Calculated properties

Formula & Space group & System & Theory & Remark & Result \\
\hline
GaAlAs₂ (P-4m2) at a substitutional Zn doping level of 1.4×10²¹/cm³ (12.5% of Ga positions) & - & ordered alloy, periodically repeated neutral dopants, lattice constants fixed at the undoped r2SCAN values, no SOC & LAK on r2SCAN geometries & not checked against measurements & VBM position above E_F 0.258 eV; E_CBM − E_F 2.091 eV \\
•N≡Ga3 dangling bond with an added F, near the interface of Si₃N₄ on polar-face GaN & - & depth 1.0 Å in the GaN, N-polar (0001̄) face against Si₃N₄, interface 2 & r2SCAN & one site in one model; the site was built around H, so may be tight; a lower structure may be missing; a nearby site is lower; a lower state of another sort isn't counted; not checked against measurements & energy gained by binding F, relative to interstitial F 4.9 Å into GaN, for E_F at the GaN valence-band edge 1.61 eV \\
HfZrO4 & Pc & vacancy of O next to interstitial H, on the O site with 2 Hf + 2 Zr neighbours at a mean 2.19 Å, net spin 1 μB at charge 0 and 0 μB at charge -1, in a metastable form at charge 0 & HSE06 & one charge is never the lowest (negative U) & (-/0) thermodynamic transition level above the valence band edge 4.77 eV; (-/0) thermodynamic transition level below the conduction band edge 0.85 eV \\
Ga-Zn-O in the amorphous phase (Ga:Zn at. ratio 1:1) & - & O atom (neighbours Ga at 1.87 Å (which has 5 O), Zn at 1.93 Å (4 O), Zn at 2.00 Å (3 O); 3.2 Å from the defect) at an O vacancy (charge 0; the missing O was bonded to 1 Ga and 3 Zn; nearest metals Zn at 1.6 Å, Zn at 1.6 Å, Zn at 1.9 Å, Ga at 2.2 Å and Ga at 3.2 Å), smeared by 1 eV, energy axis anchored to the peak position measured for ZnO & r2SCAN with a full core hole & such values missed their lab check; a learned potential made the glass & O K-edge onset energy (σ = 0.25 Mb) 531.88 eV; O K-edge XAS centroid (528–548 eV) 538.66 eV; position of the 1st of 3 absorption peaks at the O K edge 533.2 eV; hν at the 2nd of 3 O K-edge absorption maxima 534.7 eV; E_peak (O K-edge absorption, peak 3 of 3) 546.8 eV \\
hydrolysis of the Al–Sb bond in the AlSb cluster model Al(OH)₂(H₂O)-SbH₂ by H2O in aqueous solution & - & hydrolysis in pure H₂O, 3 explicit waters in addition to the reactants & ωB97M-V/SMD//B3LYP-D4 & this method missed its lab check; includes the metal's uptake of water; the metal may hold too few waters & electronic energy of the intermediate relative to the separated reactants (with the bond broken and no new group other than water on the metal) -70.9 kJ/mol; electronic energy of the second transition state (hydrogen transfer) with respect to the isolated reactants -53.0 kJ mol⁻¹ \\
step HCOOH* → CHOH* + O* on p-cymene-precovered Ru(0001) (0.6 p-cymene/nm²) & - & 1.59 nm² cell, cymene: p-cymene & harmonic transition-state theory on rev-vdW-DF2 & this method missed its lab check on clean surfaces' barriers; any barrier to entering the layer is left out & common logarithm of the reaction probability per surface collision from the gas phase at 300 °C, layer blocking not included -2.1 \\
Gd-doped wurtzite GaN with Gd on 33.3% of cation sites & - & (0001) thin film, -1% epitaxial strain, one Ga₃₂Gd₁₆N₄₈ SQS supercell, lowest unconstrained path found for ferroelectric switching of 48 f.u. & r2SCAN+rVV10 & 4f levels left out & average volume per cation in the transition-state structure 27.03 Å^3; c/a ratio at the saddle point 1.631; computed band gap (at the transition state) 1.91 eV \\
the second transition state in the aqueous cleavage of the Si-N bond of Si(OH)3-N(CH3)SiH3 (a cluster model of SiCN) by acid hydrolysis with H3O⁺ & - & 3 further explicit waters, etchant at 1 mol/L, associative path; at this point: Si-N breaks and H transfer & ωB97M-V/SMD//B3LYP-D4 & - & Wiberg bond index of the Si–N bond to the leaving group 0.16; IAO net charge q(Si) of the central atom 1.92 e; IAO-derived partial atomic charge on the N being displaced -0.83 e \\
Ir & Fm-3m & randomly placed Ta atoms on Ir sites, 5.8 per 100 lattice sites & r2SCAN on PBEsol geometries & - & density of states at the Fermi level 0.80 states/(eV atom) \\
WC & P6̄m2, #187 & nitrogen interstitial migration, in its equilibrium configuration N kicks out a host C atom and occupies its site & r2SCAN+rVV10 on rescaled r2SCAN geometries & not checked against measurements; a lower path may have been missed & 3D migration energy barrier E_m without zero-point correction 2.49 eV; 3D diffusion barrier with r2SCAN zero-point correction 2.42 eV \\
low-cristobalite SiO₂ (101) facet terminated by single silanols at 4.9/nm² & - & C atom (in C12H14Y; bonded to 3 H and C; one of 2 alike) of the adsorbed product of the step O-H* + Y(MeCp)3 → O-Y(MeCp)2* + MeCpH, adsorbed at an areal density of 0.61/nm² & HSE06 ΔSCF on r2SCAN+rVV10 geometries & its lab check passed, but had no case like this; the product may have lower forms & C 1s binding energy (referenced to the vacuum level of the adsorbate-free surface, calibrated to one measured line) 290.04 eV \\
NH₂/NH-terminated β-Si₃N₄(0001) with 6.0 NH₂ nm⁻² and 6.0 NH nm⁻² & - & N atom (in C4H12N2Si; bonded to 2 C and Si; N-C 1.38 to 1.45 Å, N-Si 1.75 Å) of the adsorbed product of the step N-SiH(NMe2)2* + H → N-SiH(NMe2)(NMeCH2)* + H2 (earlier: SiH(NMe2)3 binds at N-H and loses NMe2 as HNMe2), adsorbed at an areal density of 0.67/nm² & r2SCAN on r2SCAN+rVV10 geometries & the product may have lower forms & ground-state Bader charge of N -1.58 e; final-state Bader charge of N, including the core-hole charge -1.35 e; N atomic spin moment (ground state) 0.13 μB; spin magnetic moment localised on the nitrogen site with the core-level vacancy present 0.07 μB; extra electrons in the adsorbate's Bader volumes with the core hole relative to the ground state (overestimate of charge transfer) 0.11 \\
Si on Hf's site near the interface of Hf0.5Zr0.5O2/SiO2 on Si(001) & - & 0.8 Å into the amorphous SiO2 from interface 2, the first interface of SiO2 with Hf0.5Zr0.5O2, at a site bonded to 5 O & HISS & one site in one model; one charge is only metastable; includes a wider rearrangement of the stack; not converged with the cell's size; the same calculation in HSE06 missed its lab check & ε(0/-1) − E_VBM, Si 2.72 eV; ε(0/-2) − E_VBM, Si 1.90 eV \\
rock salt AlN with C on 2.08% of the anion sites and O on 2.08% of the anion sites & - & σ = 0, Al₄₈CN₄₆O supercell & LDA & the same calculation in r2SCAN+rVV10 missed its lab check & energy relative to the wurtzite-type (B4) structure 189.7 meV per formula unit \\
gaseous ZnMe & - & name: methylzinc & binary-encounter-Bethe (BEB) theory on G0W0 levels//ωB97X-D3(BJ) & not checked against measurements & total electron-impact ionization cross section at 8 eV 0.120 Å²; total electron-impact ionization cross section at 10 eV 0.460 Å²; total electron-impact ionization cross section at 12 eV 0.908 Å²; total electron-impact ionization cross section at 15 eV 1.71 Å²; total electron-impact ionization cross section at 20 eV 3.15 Å²; total electron-impact ionization cross section at 30 eV 5.12 Å² \\
antipolar Pbca phase of Hf₀.₅Zr₀.₅O₂ with Y substituted on 12.5% of the cation sites and 3.12% of the O sites vacant for charge compensation & - & lattice-matched to the polar phase's (001) plane under -2% biaxial strain, own minimum-energy orientation, cation disorder from a single Hf₁₄Zr₁₄Y₄O₆₂ SQS & HSE06 on r2SCAN+rVV10 geometries & not checked against measurements & HOMO energy relative to the polar Pca2_1 film, anion-aligned -0.15 eV; E_CBM − E_CBM(polar Pca21 film), aligned at the anions -0.19 eV \\
amorphous In-Ga-Zn oxide (In:Ga:Zn = 10:1:1) & - & O atom (bonded to 4 In at 2.11 to 2.48 Å), defect-free, quenched sample 7 & LAK on r2SCAN geometries & such values missed their lab check; a learned potential made the glass & electric quadrupole coupling constant C_Q of the O-17 nucleus 1.75 MHz \\
3C-SiC (F-43m) with Se on 1.56% of the C sites (7.6×10²⁰ cm⁻³) & - & periodic array of neutral dopants, at the undoped r2SCAN lattice, no spin-orbit coupling & LAK on r2SCAN geometries & not checked against measurements & penetration of the Fermi level into the conduction band of the impurity-free host with as many electrons in a uniform positive background 0.631 eV \\
Ga-Zn-O in the amorphous phase (Ga:Zn at. ratio 1:5) & - & O atom (neighbours Zn at 1.93 Å (which has 4 O), Zn at 1.94 Å (4 O), Zn at 1.95 Å (4 O), Zn at 1.97 Å (4 O)), defect-free, melt-quenched sample 7, broadened by 1 eV, energy scale aligned to the experimental peak of ZnO & r2SCAN with a full core hole & not checked against measurements; a learned potential made the glass & X-ray absorption cross section at the single peak of the oxygen K edge 1.33 Mb \\
the reaction Cu(hfac)2(g) + 2 Al(CH3)3(g) → Cu(s) + 2 Al(hfac)(CH3)2(g) + 2 CH3(g) & - & hfac: hexafluoroacetylacetonate & optB88-vdW//rev-vdW-DF2 & this method missed its lab check, putting depositions too far uphill & reaction energy from total electronic energies -1.43 eV; Gibbs free energy of reaction at 200 °C and 1 bar partial pressure of each gas -2.11 eV; Gibbs free energy of reaction at 300 °C and 1 bar partial pressure of each gas -2.23 eV; Gibbs free energy of reaction at 400 °C and 1 bar partial pressure of each gas -2.35 eV \\
Aurivillius-phase SrBi2Ta2O9 & Cmc21 & Cd on Ta's site & HSE06 & this charge state isn't settled & r_min(Cd–O), charge state q = 0 2.14 angstrom; distance of the Cd atom from the lattice site, charge 0 0.08 angstrom; r_min(Cd–O), charge state q = -3 2.14 angstrom; distance of the Cd atom from the lattice site, charge -3 0.15 angstrom \\
lone copper atom on platinum (111) carrying 25% of a monolayer of oxygen & - & - & RPBE & not checked against measurements; the added element's arrangement is assumed & adatom migration barrier for hopping in the most favorable direction 0.260 eV \\
gaseous Ru(CO)3(NH3) & - & name: amminetricarbonylruthenium & binary-encounter-Bethe (BEB) theory on G0W0 levels//ωB97X-D3(BJ) & not checked against measurements & total electron ionization (EI) cross-section maximum 19.9 Å²; electron impact energy at maximum σ_ion 82 eV \\
monoclinic HfO₂ & P2₁/c, #14 & titanium-hydrogen pair (Ti_Hf–Hᵢ), charge state 0, C1 symmetry & PBEsol at r2SCAN's lattice & - & d(H–O) at the defect 1.011 angstrom; d(H···O) from the defect H to the closest acceptor it faces 1.705 angstrom \\